First-principles data

r2SCAN+rVV10 run on α-cristobalite SiO₂(101) slab bearing 4.9 single silanols (≡Si-OH) per square nanometer of surface, band of the Si-O stretch of OH bonded to Si (mixed with the bend of OH bonded to Si; motion of the slab's own bonds; 5 modes per cell) at the reacting site before the step Hf-O-H* + AlMe3 → Hf-O-AlMe2* + CH4 (earlier: HfCl4 binds at O-H and loses Cl as HCl, then H2O replaces the grafted group's Cl with OH, releasing HCl (three times)), computational cell 1.6 nm² in area (remark: such values missed their lab check in r2SCAN+rVV10) finished: harmonic wave number of the lowest-energy mode in the band = 892 1/cm, harmonic vibrational frequency of the band's highest mode = 962 1/cm, harmonic vibrational wavenumber for light polarised along the surface normal = 935 1/cm, harmonic wavenumber for an electric field parallel to the surface = 927 1/cm
r2SCAN+rVV10 run on pristine Rh(111) slab, band of the umbrella of CH3 bonded to N (2 modes per cell) at the reacting site before the step NMe2* + H* → HNMe2 (earlier: HNMe2 dissociates at a bond to H), computational cell 1.0 nm² in area (remark: such values missed their lab check in r2SCAN+rVV10) finished: harmonic wave number of the lowest-energy mode in the band = 1411 1/cm, harmonic vibrational frequency of the band's highest mode = 1437 1/cm
r2SCAN+rVV10 run on amorphous InGaZnO₄ with 6.9 OH/nm², band of the Ga-O stretch of OH bonded to Ga (2 modes per cell) at the reacting site after the step O-HfCl3* + H2O → O-HfCl2(OH)* + HCl (earlier: HfCl4 binds at O-H and loses Cl as HCl), computational cell 1.2 nm² in area (remark: such values missed their lab check in r2SCAN+rVV10; one small patch, and a learned potential made the glass; other bonds also changed, which the equation doesn't show; the product may have lower forms) finished: harmonic wave number of the lowest-energy mode in the band = 633 1/cm, harmonic vibrational frequency of the band's highest mode = 654 1/cm
r2SCAN+rVV10 run on OH-terminated α-Al₂O₃(0001) with 15.3 bridging OH nm⁻², band of the bend of CH bonded to two C (the 3rd highest in wavenumber of 9 such; 2 modes per cell) at the reacting site after the step O-H* + SiPh(OMe)3 → O-SiPh(OMe)2* + MeOH, computational cell 1.4 nm² in area (remark: such values missed their lab check in r2SCAN+rVV10; the product may have lower forms) finished: harmonic wave number of the lowest-energy mode in the band = 1179 1/cm, harmonic vibrational frequency of the band's highest mode = 1211 1/cm
r2SCAN+rVV10 run on Si(100)-(2×1):H with one H bonded to each Si of every dimer, band of the Si-H stretch of SiH bonded to three Si (6 modes per cell) at the reacting site before the step Si-H* + Ru(EtCp)(dmpd) → Si-Ru(EtCp)* + Hdmpd (dmpd = 2,4-dimethylpentadienyl), computational cell 1.2 nm² in area finished: harmonic wave number of the lowest-energy mode in the band = 2151 1/cm, harmonic vibrational frequency of the band's highest mode = 2163 1/cm, harmonic vibrational wavenumber for light polarised along the surface normal = 2163 1/cm, harmonic wavenumber for an electric field parallel to the surface = 2153 1/cm
r2SCAN+rVV10 run on bare Mo(110), band of the bend of CH bonded to two C and two Mo (mixed with the C-C stretch of CH bonded to two C and two Mo; the 3rd highest in wavenumber of 7 such; 2 modes per cell) at the reacting site before the step C5H5* → C5H4* + H* (earlier: Cp is adsorbed alone), 1.1 nm² cell (remark: such values missed their lab check in r2SCAN+rVV10) finished: harmonic wave number of the lowest-energy mode in the band = 1223 1/cm, harmonic vibrational frequency of the band's highest mode = 1246 1/cm
r2SCAN+rVV10 run on (3 OH + H₂O)/AlN(0001) with one adsorbate atop every surface Al, band of the Al-O stretch of OH bonded to Al (mixed with the bend of OH bonded to Al; motion of the slab's own bonds; the higher in wavenumber of 2 such; 2 modes per cell), computational cell 1.0 nm² in area (remark: the slab has an unscreened polarization field; noisy force constants) finished: harmonic wave number of the lowest-energy mode in the band = 788 1/cm, harmonic vibrational frequency of the band's highest mode = 806 1/cm, harmonic vibrational wavenumber for light polarised along the surface normal = 791 1/cm, harmonic wavenumber for an electric field parallel to the surface = 801 1/cm
r2SCAN+rVV10 run on NH₂/NH-terminated β-Si₃N₄(0001) (6.0 NH₂ nm⁻², 6.0 NH nm⁻²), band of the antisymmetric deformation of CH3 bonded to C (mixed with the scissor of CH2 bonded to C and N; 2 modes per cell) at the reacting site after the step N-Hf(NH2)(NEtMe)2* + NH3 → N-Hf(NH2)2(NEtMe)* + HNEtMe (earlier: Hf(NEtMe)4 binds at N-H and loses NEtMe as HNEtMe, then NH3 replaces the grafted group's NEtMe with NH2, releasing HNEtMe), computational cell 1.5 nm² in area (remark: such values missed their lab check in r2SCAN+rVV10; the product may have lower forms) finished: harmonic wave number of the lowest-energy mode in the band = 1470 1/cm, harmonic vibrational frequency of the band's highest mode = 1502 1/cm
r2SCAN+rVV10 run on pristine Ru(0001) slab, band of the Ru-O stretch of O bonded to C and Ru (2 modes per cell) at the reacting site after the step W(CO)6 → W(CO)5* + CO*, computational cell 1.0 nm² in area (remark: such values missed their lab check in r2SCAN+rVV10; the product may have lower forms) finished: harmonic wave number of the lowest-energy mode in the band = 307 1/cm, harmonic vibrational frequency of the band's highest mode = 324 1/cm
r2SCAN+rVV10 run on W(110), with half a layer of O in threefold hollows (2×1), band of the umbrella of CH3 bonded to Si (3 modes per cell) at the reacting site after the step SiMe3(NMe2) → SiMe3* + NMe2*, 1.1 nm² cell (remark: such values missed their lab check in r2SCAN+rVV10; the product may have lower forms) finished: harmonic wave number of the lowest-energy mode in the band = 1261 1/cm, harmonic vibrational frequency of the band's highest mode = 1272 1/cm
r2SCAN+rVV10 run on adsorbate-free Si₀.₇₅Ge₀.₂₅(001)-2×1, band of the bend of SiH bonded to three Si (2 modes per cell) at the reacting site after the step AsH3(g) → AsH2* + H* (at the two atoms of one dimer (bare Si and bare Si)), computational cell 2.4 nm² in area (remark: the product may have lower forms) finished: harmonic wave number of the lowest-energy mode in the band = 614 1/cm, harmonic vibrational frequency of the band's highest mode = 627 1/cm
r2SCAN+rVV10 run on (2×2)-O/Ir(111), 0.25 ML in fcc hollow sites, band of the bend of CH bonded to two C and Ru (mixed with the twist of CH2 bonded to two C; C-C stretch of CH bonded to two C and Ru; the 3rd highest in wavenumber of 6 such; 5 modes per cell) at the reacting site after the step Ru(EtCp)2 → C14H17Ru* + H* (Ru(EtCp)2 dissociates at a C-H bond of an ethyl's CH3), computational cell 1.0 nm² in area (remark: such values missed their lab check in r2SCAN+rVV10; the product may have lower forms) finished: harmonic wave number of the lowest-energy mode in the band = 1207 1/cm, harmonic vibrational frequency of the band's highest mode = 1271 1/cm